DFT results

When dilanthanum triselenide in #12 is calculated with vdW-DF-cx (remark: doubtful: it includes the strain energy of another functional's geometry), the formation energy per atom is -1.95 eV/atom. When La2Se3 (cubic, I-43d) is measured, the formation enthalpy is -933 kJ/mol (298 K).
When intermetallic BaCaLi2Zn2 in #164 is calculated with DFT-PBEsol, the formation energy per atom is -0.07 eV/atom.
We ran DFT-PBEsol on SrMg5As4 (strontium magnesium arsenide) in #164 and found that its formation energy per atom is -0.78 eV/atom.
When SrMgC4 (strontium magnesium carbide) in #65 is calculated with DFT (LDA) (remark: doubtful: it includes the strain energy of another functional's geometry), the formation energy per atom is 0.40 eV/atom.